formula & space group & theory & rigidity modulus [GPa] & modulus of elasticity in tension [GPa] \\
\hline
LiNO3 & R-3c & r2SCAN+rVV10 & 35 & 85 \\
YPd5Al2 & I4/mmm & r2SCAN+rVV10 & 67 & 176 \\
Li2CuSn & F-43m & r2SCAN & 38 & 93 \\
K2BeSnTe4 & I-42m & r2SCAN & 12 & 31 \\
Zr2WSi2 & P4/mbm & r2SCAN & 117 & 289 \\
CaRuGe & P4/nmm & r2SCAN & 43 & 106 \\
MnFeB & C2/m & r2SCAN & 135 & 325 \\
LaMnFeSi2 & P4/nmm & r2SCAN & 69 & 166 \\
barium orthovanadate (Ba3V2O8) & R-3m & r2SCAN+rVV10 & 38 & 99 \\
wülfingite (zinc(II) hydroxide) & - & r2SCAN+D4 & 17 & 45 \\
Cu2Ni3Se8 & R-3m & r2SCAN & 11 & 33 \\
Bi3ScO6 & R-3 & r2SCAN & 36 & 92 \\
Nb3Au2 & I4/mmm & r2SCAN & 61 & 165 \\
LaZn2PN4 & I-42m & r2SCAN+rVV10 & 82 & 213 \\
KLiS & P63/mmc & r2SCAN+rVV10 & 23 & 55 \\
Y4Ir7Si6 & Im-3m & r2SCAN & 108 & 268 \\
ErFe4B & P6/mmm & r2SCAN & 92 & 231 \\
FeTiTe & F-43m & r2SCAN+rVV10 & 85 & 217 \\
double perovskite strontium yttrium niobate & - & r2SCAN+rVV10 & 78 & 200 \\
SrGe3 & I4/mmm & r2SCAN & 36 & 87 \\
Sc2MoO6 & P42/mnm & r2SCAN & 89 & 233 \\
Sc3Se3S & I4132 & r2SCAN+rVV10 & 46 & 112 \\
Y3ZnS2 & Immm & r2SCAN & 48 & 120 \\
MgTeO4 & P2/c & r2SCAN+rVV10 & 88 & 219 \\